Computed values

DFT-PBEsol gives a Ti₃Ru₂Au(110) slab (P4/mmm) (8.6 Å slab) a calculated band gap Eg of 0.00 eV. r²SCANh predicts that ordered In₀.₂Al₀.₄Ga₀.₄Sb (Imm2) has a calculated band gap Eg of 1.18 eV.